Simulation summary

rMS-RPBEl run on cubic strontium calcium ruthenium hydride SrCaRuH6 [F-43m, No. 216] finished: formation energy referenced to the Fm-3m phases of Sr2RuH6 and Ca2RuH6 = 10.10 meV atom⁻¹